Computed values

Bi3As5 (R3m) by PBEsol+D3(BJ) (remark: doubtful: it includes the strain energy of another functional's geometry) -> enthalpy of mixing ΔH_mix with respect to pure R-3m bismuth and R-3m arsenic 15.83 meV atom⁻¹
Al12W (Im-3, #204), (001) slab, 11.3 Å thin film by DFT (PBE) (remark: doubtful: it includes the strain energy of another functional's geometry) -> surface energy 1.2 J/m²